[harmonic transition-state theory on RPBE//rev-vdW-DF2] the reaction Mo((CH3)3CN)2(N(CH3)2)2* → Mo((CH3)3CN)2(N(CH3)2)* + N(CH3)2* on Mo(110) precovered with 11.4 Si per nm², 1.75 nm² cell (remark: the surface itself rearranges; may be too fast, as any rise to the separated fragments isn't counted; the reactant is unbound in this method, so this means little): log10 of the rate constant of the forward reaction in s⁻¹ at 200 °C = 7.7, log10 of the rate constant of the forward reaction in s⁻¹ at 300 °C = 8.7, log10 of the rate constant of the forward reaction in s⁻¹ at 400 °C = 9.5
[transition-state theory on rev-vdW-DF2//r2SCAN+rVV10] LiF (100) surface, ligand transfer F* + SiH2Cl2 → Cl* + SiH2FCl, which hands Cl to a top Li atom (originally bonded to 5 F), cell area 1.18 nm² (remark: r2SCAN+rVV10 missed its lab check on barriers; a higher saddle may lie on the way; a lower path may exist; the saddle may be that of another motion): common logarithm of the reaction frequency per free site in s⁻¹ at 150 °C, gas supplied at 1 Torr = -9.2, common logarithm of the reaction frequency per free site in s⁻¹ at 250 °C, gas supplied at 1 Torr = -7.2, common logarithm of the reaction frequency per free site in s⁻¹ at 350 °C, gas supplied at 1 Torr = -5.8, log10 of the unimolecular rate constant in s⁻¹ at 150 °C, adsorbed state to transition state = -0.4, log10 of the unimolecular rate constant in s⁻¹ at 250 °C, adsorbed state to transition state = 2.0, log10 of the unimolecular rate constant in s⁻¹ at 350 °C, adsorbed state to transition state = 3.6
[HSE06 (partly with r2SCAN force constants) + T-matrix and Boltzmann transport] corundum-type Ga₂O₃, Zn at the Ga position (Zn_{Ga}), q = +1, S = 2/2, without phonon–carrier scattering, n_def = 1×10²⁰ cm⁻³ (remark: the same calculation in r2SCAN missed its lab check on dopants that give free carriers; leaves out scattering by the defect's spin or reorientation; the change in the bonds probably reaches beyond the atoms calculated): ⟨τ_ph-def⁻¹⟩ at 1.5 THz (mass difference only) = 0.0010 ns⁻¹, ⟨τ_ph-def⁻¹⟩ at 2 THz (mass difference only) = 0.0036 ns⁻¹, ⟨τ_ph-def⁻¹⟩ at 3 THz (mass difference only) = 0.027 ns⁻¹, ⟨τ_ph-def⁻¹⟩ at 4 THz (mass difference only) = 0.19 ns⁻¹, ⟨τ_ph-def⁻¹⟩ at 6 THz (mass difference only) = 0.40 ns⁻¹, ⟨τ_ph-def⁻¹⟩ at 8 THz (mass difference only) = 0.53 ns⁻¹
[r2SCAN with half a core hole] amorphous oxide of In and Ga in the atomic ratio 1:5, O atom (of a hydroxyl; neighbours Ga at 1.91 Å (which has 4 O), Ga at 1.95 Å (5 O); H at 0.992 Å; 0.99 Å from the defect) at interstitial H (charge +1; as a hydroxyl; nearest metals Ga at 2.3 Å, Ga at 2.5 Å, Ga at 2.6 Å, Ga at 2.7 Å and Ga at 2.9 Å), 1 eV broadening, energies calibrated against the measured ZnO peak (remark: such values missed their lab check; a learned potential made the glass): O K-edge absorption onset at a cross section of 0.25 Mb = 534.40 eV, centroid energy of the O K-edge absorption spectrum between 528 and 548 eV = 540.64 eV, O K-edge XANES peak energy (peak 1 of 3) = 535.9 eV, O K-edge absorption peak energy (2nd of 3 peaks) = 538.6 eV, O K-edge photoabsorption peak location (no. 3 of 3) = 541.3 eV
[LC-ωPBE-D3(BJ)/SMD//B3LYP-D4] breaking of the Ga-P bond in a cluster model of GaP, Ga(OH)₂(H₂O)-PH₂, on reaction with H₃PO₄ in the aqueous phase, plus 2 explicit H2O, etchant conc. 1 M, route beginning with attachment of the incoming group to the metal (remark: this method missed its lab check; the change with temperature is unreliable; the metal has fewer neighbors than in many solids, so may react far more easily than its film; the metal may hold too few waters; ωB97M-V's barriers on metals are below measured ones): log10 of the per-bond transition state theory rate in s⁻¹ at 80 °C in 1 M etchant = 5.2, log10 of the per-bond transition state theory rate in s⁻¹ at 160 °C in 1 M etchant = 6.6
[ωB97M-V//r2SCAN+rVV10] MnCl₂ (101̄4) surface, reaction Mn* + 2 Cl* + 2 CH3CN(g) → Mn vacancy + MnCl2(CH3CN)2(g) at a top Mn atom (originally bonded to 5 Cl), cell area 1.58 nm² (remark: not checked against measurements): overall reaction energy, normalised to the number of atoms removed = 1.54 eV
[r2SCAN] PtCoO₂(0001) surface (R3̄m, no. 166), delafossite structure, 17.8 Å slab, relaxed in the 1×1 cell, cut between atomic planes 2.00 Å apart, with O outermost on one side and Pt on the other (remark: r2SCAN probably overstates the clean faces' magnetism): electron work function (on the side cut with O outermost) = 7.77 eV, electron work function (on the side cut with Pt outermost) = 5.59 eV
[rev-vdW-DF2] Si(100)-(2×1):H with one H bonded to each Si of every dimer, band of the torsion of CH3 bonded to C (2 modes per cell) at the reacting site after the step Si-H* + Mo(NtBu)2(NMe2)2 → Si-Mo(NtBu)2(NMe2)* + HNMe2, simulation cell of 1.2 nm² (remark: the product may have lower forms): harmonic freq. (intensity-weighted avg.) = 285 1/cm
[rev-vdW-DF2] the reaction 1/2 [ScCl3]2(g) + 5/2 SiH2Cl2(g) → ScSi(s) + 3/2 SiHCl3(g) + 7/2 HCl(g) (remark: this method missed its lab check, putting depositions too far uphill): reaction energy (electronic) = 3.73 eV, reaction Gibbs energy at 200 °C with all gaseous species at partial pressures of 1 bar = 2.67 eV, reaction Gibbs energy at 300 °C with all gaseous species at partial pressures of 1 bar = 2.46 eV, reaction Gibbs energy at 400 °C with all gaseous species at partial pressures of 1 bar = 2.25 eV
[HSE06 on r2SCAN geometries] amorphous oxide of In and Ga in the atomic ratio 1:2, Ga atom (bonded to 6 O; to 5 O without the defect; 2.49 Å from the defect) at interstitial H (charge -1; as a hydroxyl; nearest metals Ga at 2.5 Å, Ga at 2.5 Å, Ga at 2.5 Å, Ga at 2.6 Å and In at 2.8 Å) (remark: such values missed their lab check; a learned potential made the glass; metals trap two of the electrons, and in HSE06 such forms are almost never as stable as charge +1; includes a lasting rearrangement of the glass): ⁷¹Ga quadrupolar coupling constant C_Q = -19.9 MHz
[r2SCAN on r2SCAN+rVV10 geometries] slab model of the antipolar orthorhombic Pbca HfO₂ (001) surface (free-standing, 6 cation layers), orientation given for a 10.0 × 5.2 × 5.0 Å bulk cell, uncapped, gadolinium doping in the second cation plane, 2 Gd in place of Hf with 1 oxygen vacancy per 52 Å² cell (remark: the same calculation in r2SCAN+rVV10 missed its lab check; includes a move of the O vacancy to the surface; includes a rearrangement of a face with the dopants in the middle): E_seg relative to the slab center (negative favors segregation) = -0.373 eV per Gd
[LDA] antipolar orthorhombic (Pbca) ZrO2 with Al on 6.25% of the cation sites and Cl on 3.12% of the anion sites, stress-free, one quasi-random Zr30Al2O62Cl2 cell (remark: not checked against measurements): ΔE vs. Pca2_1 = 4.3 meV per formula unit
[PBEsol on r2SCAN+rVV10 geometries] short-circuited TaN(111)/Hf₀.₅Zr₀.₅O₂(001)/TaN(111) capacitor with a polar Pca2_1 film and Ta-terminated electrodes, abrupt-interface monodomain model, ordered alloy 8 cation planes thick, TaN (rock salt) epitaxially strained to the film, P vs. cubic fluorite, added F coverage of 1/2 per outermost cation at the upper interface, P toward the lower interface (remark: the same calculation in HSE06 missed its lab check; an electrode reconstructed): electron barrier Φ_e at the interface with negative bound polarization charge = 1.12 eV, φ_Bn at the interface where P points from the film into the electrode = 1.54 eV, Φ_p (P pointing away from the interface) = 2.93 eV, hole injection barrier at the electrode to which the polarization points = 2.52 eV
[r2SCAN-D4/SMD//B3LYP-D4] HF-induced Si–Cl bond rupture in SiH₃-Cl in aqueous media, 3 extra explicit H2O, [etchant] = 1 M, associative pathway (remark: this method missed its lab check; the change with temperature is unreliable): log10 of the per-bond transition state theory rate in s⁻¹ at 80 °C in 1 M etchant = 8.3
[HISS] zincblende AlAs (F4̄3m, no. 216), O at the As position (O_{As}), net magnetization 0 μB (q = +1), 1 μB (q = 0) (remark: other motions may carry the capture; such barriers missed their lab check, and real ones can be far lower): Marcus activation energy for electron capture by the defect in charge state +1 = 0.02 eV
[RPBE//rev-vdW-DF2] CHNH adsorbed on Al-terminated D023-ZrAl3(110) (remark: the same calculation in rev-vdW-DF2 missed its lab check): formation energy (gas-phase references: CH₄, NH₃, H₂) = 1.70 eV